Calculated properties

CaRuY3 (C2/m)
functional: r2SCAN meta-GGA
closest Y–Ru contact distance: 2.76 Å
closest Ca–Ca contact distance: 3.45 Å

Co2HfYZn (Imm2)
functional: r2SCAN meta-GGA
closest Co–Co contact distance: 2.24 Å
closest Co–Zn contact distance: 2.56 Å
closest Y–Co contact distance: 2.69 Å
closest Hf–Co contact distance: 2.70 Å

NiPSiZr2 (P6_3/mmc)
functional: r2SCAN meta-GGA
closest Ni–Si contact distance: 2.22 Å
closest Zr–P contact distance: 2.65 Å

Li4Tl3Sn (I4/mmm)
functional: r2SCAN meta-GGA
closest Li–Tl contact distance: 2.98 Å
closest Li–Sn contact distance: 2.99 Å

CuYZr (P4/nmm)
functional: r2SCAN meta-GGA
closest Y–Cu contact distance: 2.70 Å
closest Zr–Cu contact distance: 2.71 Å

Cm2MoN4 (Fddd)
functional: r2SCAN meta-GGA
closest Mo–N contact distance: 1.86 Å
closest curium–nitrogen separation: 2.39 Å

AlHf2Ni4Si3 (P-4m2)
functional: r2SCAN meta-GGA
closest Ni–Si contact distance: 2.18 Å
closest Ni–Al contact distance: 2.32 Å
closest Hf–Si contact distance: 2.85 Å

Rb2TlUTe4 (P2/m)
functional: r2SCAN+rVV10
closest U–Te contact distance: 2.99 Å
closest Tl–Te contact distance: 3.27 Å
closest Rb–Te contact distance: 3.54 Å